Computed values

HISS + transition-state theory with r2SCAN prefactors run on H interstitial in amorphous In-Ga-Zn-O (In:Ga:Zn = 2:3:1), 174-atom sample no. 7 (remark: a learned potential made the glass; the activation energy is too high, to judge by measurements) finished: activation energy Ea for diffusion of the defect with charge +1 between 100 and 400 °C = 1.43 eV, common logarithm of the pre-exponential diffusion constant D₀ in cm² s⁻¹, charge state +1, 100 to 400 °C = -1.7